DFT-PBEsol gives ordered Sc0.5Al0.5N (space group Cm) (on the lattice of InAlN2) a lowest optical phonon frequency at Γ (imaginary shown as negative) of 164.8 1/cm, an average ε_∞ of 5.864 and a static refractive index n(0) averaged over directions of 2.422. DFT-PBEsol predicts that GeVCSn (space group P3m1) (on the lattice of GeSiCSn) has a mean NN distance of 2.184 Å.